Calculations on the (110) surface of CrIr2Zn (space group P4/mmm) (9.6 Å film) with DFT (PBEsol) yield a mean nearest-neighbour distance of 2.508 Å, a height difference between the highest and lowest nuclei in the film of 8.069 Å and a minimum distance between any two atoms of 2.370 Å.